DFT results

* hexagonal SrPd5(0001) covered by cubic YMg(111): r2SCAN+rVV10 interfacial work of separation 5.22 J m⁻², shortest interatomic distance across the interface 2.66 Å, V_CPD -2.30 eV
* L12 Ni3Si(111)/ilmenite-type CaSnO3(0001) interface: r2SCAN+rVV10 with HSE06 band edges (remark: this method failed a lab check: a barrier's change between two metals on one substrate) Ec − EF at the interface 2.96 eV, EF − Ev at the interface 1.84 eV
* HfSiO4/crystalline AlMo interface, with 4.5 O/nm² at the interface: DFT (r2SCAN) (remark: a learned potential made the glass) vacuum work function of the separated metal slab 4.771 eV, work of separation with slabs frozen at the interface geometry 2.392 J m⁻²
* GaSb/ZnTe heterojunction, pseudomorphic on InP0.5625Sb0.4375(110): HSE06 with spin–orbit coupling (remark: this method failed a lab check: barrier for electrons) CBO (ZnTe − GaSb) 0.629 eV; vs expt.: the interface of GaSb with ZnTe: conduction band offset 1.25 eV (in size, crystalline ZnTe on GaSb(110), photoemission)
* tetragonal PrOBr(001) covered by orthorhombic Sb2Se3(101): r2SCAN+rVV10 interfacial work of separation 0.19 J m⁻², shortest interatomic distance across the interface 3.47 Å, interface dipole potential -0.09 eV
* tetragonal InGaSb2(100) [zincblende (110)] covered by chalcopyrite AgInTe2(110): r2SCAN+rVV10 interfacial work of separation 0.95 J m⁻², shortest interatomic distance across the interface 2.68 Å, interface dipole energy 0.23 eV
* cubic CeO2(110) covered by orthorhombic perovskite GdGaO3(100): r2SCAN+rVV10 interfacial work of separation 1.59 J m⁻², shortest interatomic distance across the interface 2.20 Å, interface dipole potential 0.72 eV
* cubic CoSi2(111) covered by cubic BaF2(111): r2SCAN+rVV10 (remark: an idealized interface; this method failed its lab check) inverse interfacial capacitance density at fixed ionic positions 2.7 m²/F, EOT adder in the frozen-ion approximation 0.9 Å
* hexagonal BeO(10-10) covered by tetragonal CoPt(101): r2SCAN+rVV10 shortest interatomic distance across the interface 2.00 Å, interface dipole potential 0.99 eV
* GaSe on antimonene: HSE06 with r2SCAN's spin-orbit shift computed band gap Eg of antimonene 1.466 eV, computed band gap Eg of GaSe 2.983 eV
* largely disordered Lu3Ru on amorphous HfO2 with 7 O/nm² between them: DFT (r2SCAN) (remark: a learned potential made the glass) vacuum work function of the separated metal slab 3.337 eV
* TaB2/6H-SiC(0001) interface: DFT (r2SCAN) interfacial energy γ 1.41 J m⁻²